We ran r2SCAN+rVV10 on initially adsorbate-free monoclinic ZrO2(001) (restructured, HF uptake of 5.6 molecules nm⁻²) (periodic surface cell, 1.07 nm² in area) (remark: a rebuilt layer, which a real surface needn't reach) and found that its mean Bader charge before the modification (surface O bonded to 1 H of the added atoms) is -1.26 e, its mean Bader charge after the modification (surface O bonded to 1 H of the added atoms) is -1.31 e, its mean length of the intact back bonds to Zr before the modification (surface O bonded to 1 H of the added atoms) is 1.970 Å and its mean length of the intact back bonds to Zr after the modification (surface O bonded to 1 H of the added atoms) is 2.181 Å.

We ran LAK with a full core hole on r2SCAN geometries on an O atom (neighbours Ga at 1.85 Å (which has 4 O), Zn at 2.04 Å (4 O), In at 2.11 Å (5 O), Zn at 2.26 Å (4 O); 3.52 Å from the defect) at an O vacancy (charge +2; the missing O was bonded to 1 In, 1 Ga and 1 Zn; nearest metals Ga at 1.8 Å, Zn at 2.1 Å, In at 2.4 Å, Zn at 3.3 Å and In at 3.4 Å) in a-InGaZnO (In:Ga:Zn = 5:1:3) (broadened by 1 eV, energy scale aligned to the experimental peak of ZnO) (remark: not checked against measurements; a learned potential made the glass) and found that its peak cross-section of the O K-edge absorption (1st of 2 peaks) is 1.03 Mb and its peak cross-section of the O K-edge absorption (2nd of 2 peaks) is 0.45 Mb.